SiC (P63mc), wurtzite structure, in shear on (0001) along [1-100], other stresses relaxed; PBEsol; true stress in shear at 1.4% strain 2.10 GPa; true stress in shear at 3.5% strain 5.22 GPa; true stress in shear at 7% strain 10.3 GPa; true stress in shear at 10.5% strain 15.0 GPa; true stress in shear at 14% strain 19.4 GPa; true stress in shear at 17.5% strain 23.2 GPa
monoclinic O2Zr (P2_1/c, monoclinic), N incorporated on the O sublattice complexed with Sr incorporated on the Zr sublattice, charge +2, spin 1/2, on the O site with 3 Zr at a mean 2.09 Å, about C1 symmetry, nucleus: Zr with 7 O at 2.01 to 2.32 Å and 1 N at 2.63 Å, 2.63 Å from the atom with the most spin; r2SCAN on HSE06 geometries; quadrupolar coupling constant of ⁹¹Zr 52.8 MHz; N↑ − N↓ in the atom's Voronoi cell 0.000 electrons
bare Ru(0001) surface, band of the N-C stretch of CH3 bonded to N (one mode per cell) at the reacting site after the step NMe2* → NMe* + CH3* (earlier: NMe2 is adsorbed alone), 1.0 nm² cell; PBEsol (remark: the product may have lower forms); average length of the bonds undergoing the stretching vibration 1.452 Å
wurtzite AlN (P6_3mc, hexagonal), vanadium incorporated on the Al sublattice, net spin 1 μB at charge +1 and 2 μB at charge 0; HISS (remark: such values missed their lab check); structural relaxation energy of the q = +1 state from the atomic positions of the q = 0 state 0.91 eV; S (q = +1, from the q = 0 geometry) 9.9; ħΩ (charge +1, +1/0 configuration coordinate) 87 meV; structural relaxation energy of the q = 0 state from the atomic positions of the q = +1 state 0.93 eV; S (q = 0, from the q = +1 geometry) 11; ħΩ (charge 0, +1/0 configuration coordinate) 83 meV
protonolysis reaction Rh(OH)2Cl(g) + H2O(g) → Rh(OH)3(g) + HCl(g); transition-state theory with Eckart tunneling on PW6B95-D3(BJ)//ωB97X-D3(BJ) (remark: the same calculation in ωB97M-V missed its lab check on rates); base-10 logarithm of the limiting high-pressure rate constant k∞ in cm³ molecule⁻¹ s⁻¹ at 100 °C -21.7; base-10 logarithm of the limiting high-pressure rate constant k∞ in cm³ molecule⁻¹ s⁻¹ at 200 °C -19.9; base-10 logarithm of the limiting high-pressure rate constant k∞ in cm³ molecule⁻¹ s⁻¹ at 300 °C -18.7; base-10 logarithm of the limiting high-pressure rate constant k∞ in cm³ molecule⁻¹ s⁻¹ at 400 °C -17.8
bare Ir(111), ordered monolayer of the amine C6H7N (R-NH2 → RNH2*, R = phenyl), 4.49 molecules per nm², 2 per cell; optB88-vdW on rev-vdW-DF2 geometries (remark: this kind of calculation missed its lab check; such changes were mostly too negative; noisy by about 0.05 eV; not every molecule is bonded to the surface); Φ_coated − Φ_uncoated -2.03 eV
OH-terminated α-cristobalite SiO2(101) bearing 4.9 single Si–OH groups per square nanometer, C atom (in C9H17N2O3Zr; bonded to H, 2 C and Zr; C-C 1.42 to 1.49 Å, C-Zr 2.43 Å; one of 2 alike) of the adsorbed product of the step O-Zr(C5H5)(NMe2)2* + O3 → O-Zr(NMe2)2(C5H5O3)* (earlier: ZrCp(NMe2)3 binds at O-H and loses NMe2 as HNMe2), coverage 0.61 per nm²; r2SCAN ΔSCF on r2SCAN+rVV10 geometries (remark: not checked against measurements; the product may have lower forms); C 1s core-level shift (CLS) vs. C bonded to H, 2 C and Zr in gas-phase ZrCp(NMe2)3 0.02 eV; initial-state part of the C 1s shift (relative to C bonded to H, 2 C and Zr in gaseous ZrCp(NMe2)3) 0.74 eV; final-state (screening) part of the C 1s shift (relative to C bonded to H, 2 C and Zr in gaseous ZrCp(NMe2)3) -0.72 eV
beta-Ga2O3, Cl incorporated on the O sublattice complexed with Li incorporated on the Ga sublattice, charge +1, spin 1, on the Ga site with 4 O at a mean 1.84 Å and the O site with 3 Ga at a mean 1.91 Å, about Cs symmetry, nucleus: Li with 3 O at 1.78 to 1.84 Å and 1 Cl at 2.24 Å, part of the defect, 1.84 Å from the atom with the most spin; HSE06; ⁷Li isotropic hyperfine coupling constant -4.11 MHz; anisotropic ⁷Li hyperfine constant b (A∥ = a + 2b) 1.95 MHz; ⁷Li quadrupole coupling constant (QCC) -0.29 MHz; asymmetry parameter η 0.56; N↑ − N↓ in the atom's Voronoi cell -0.011 electrons; site-projected net spin of s character (PAW sphere) -0.001 electrons